Task: estimate the DFT-r2SCAN result for Cu3Co2IrO6 (copper cobalt iridium oxide) [No. 12].
Answer: D_calc 7.80 g/cm³ and E_coh per atom 4.69 eV atom⁻¹

Task: estimate the r2SCAN+D4 result for HfMo6S14Cl12 [No. 164].
Answer: D_calc 3.40 g/cm³ and signed distance to the hull of all other phases (positive above) -2 meV per atom

Q: What does DFT-r2SCAN give for Sc2(CN2)3 [Pm]?
A: The D_calc is 2.09 g/cm³, the signed distance to the hull of all other phases (positive above) is 136 meV per atom and the E_coh per atom is 6.15 eV atom⁻¹.

Task: estimate the DFT-r2SCAN result for Ba3ZnTa2O9 [P-3m1].
Answer: D_calc 7.92 g/cm³, signed distance to the hull of all other phases (positive above) -45 meV per atom and E_coh per atom 6.38 eV atom⁻¹
In the lab, it shows a density of 7.944 g/cm³ (perovskite, theoretical density from lattice constants).

Task: estimate the HSEsol result for LiGdHg16Be2Se20 [P-4].
Answer: D_calc 7.69 g/cm³ and signed distance to the hull of all other phases (positive above) 48 meV per atom

Q: What does DFT-r2SCAN give for Lu2Mg5O8 (lutetium magnesium oxide) [No. 139]?
A: The D_calc is 5.95 g/cm³, the signed distance to the hull of all other phases (positive above) is 184 meV per atom and the E_coh per atom is 5.75 eV atom⁻¹.

Q: What does r2SCAN+U give for Co35BO35N [No. 6]?
A: The D_calc is 5.23 g/cm³.

Q: What does DFT-r2SCAN give for AlSi2S [No. 164]?
A: The D_calc is 2.21 g/cm³, the signed distance to the hull of all other phases (positive above) is 14 meV per atom and the E_coh per atom is 4.48 eV atom⁻¹.

Q: What does DFT-r2SCAN give for HfHg [P4/nmm]?
A: The D_calc is 14.69 g/cm³, the signed distance to the hull of all other phases (positive above) is 42 meV per atom, the E_coh per atom is 3.50 eV atom⁻¹ and the total density of states (TDOS) at EF is 0.69 per eV per atom.

Task: estimate the r2SCAN+rVV10 result for AgGa11O12F12 [No. 5].
Answer: D_calc 5.61 g/cm³, signed distance to the hull of all other phases (positive above) 43 meV per atom and E_coh per atom 4.54 eV atom⁻¹

Q: What does DFT-r2SCAN give for Ni5Zn4Si2 (nickel zinc silicide) [No. 71]?
A: The D_calc is 7.69 g/cm³, the signed distance to the hull of all other phases (positive above) is 70 meV per atom, the E_coh per atom is 3.80 eV atom⁻¹ and the total density of states (TDOS) at EF is 0.44 per eV per atom.

Q: What does DFT-r2SCAN give for LiMgAl4V6O16 [No. 160]?
A: The D_calc is 4.21 g/cm³, the signed distance to the hull of all other phases (positive above) is 27 meV per atom, the E_coh per atom is 6.13 eV atom⁻¹ and the total density of states (TDOS) at EF is 0.18 per eV per atom.